Calculated properties

Sc2Fe2RuAl (space group Cmcm), temperature: 1600; PET-OMat, by classical dynamics at 300 K; linear thermal expansion at 300 K in dynamics under a universal potential: 14.0 10⁻⁶/K
TiNbAl2 (space group I4/mmm, #139), temperature: 1600; PET-MAD, by classical dynamics at 300 K; linear thermal expansion at 300 K in dynamics under a universal potential: 9.9 10⁻⁶/K
Mn2ThU7N16 (space group Amm2, #38), temperature: 1200; PET-OMat, by classical dynamics at 300 K; linear thermal expansion at 300 K in dynamics under a universal potential: 12.3 10⁻⁶/K
InAl4N5 (space group I-4, #82), temperature: 1600; PET-MAD, by classical dynamics at 300 K; linear thermal expansion at 300 K in dynamics under a universal potential: 5.9 10⁻⁶/K